DFT results

Tl₅Gd₃ (Cmcm, no. 63) / r2SCAN meta-GGA / theoretical energy gap: 0.0 eV
monoclinic dicopper tin trisulfide / B3LYP / theoretical energy gap: 0.9 eV
GaScZn₃BaO₇ (P6₃mc, no. 186) / r2SCAN meta-GGA / theoretical energy gap: 3.0 eV
Na₂ZrNbSi₂O₁₂P (Cc, no. 9) / HSE06 hybrid DFT / theoretical energy gap: 4.6 eV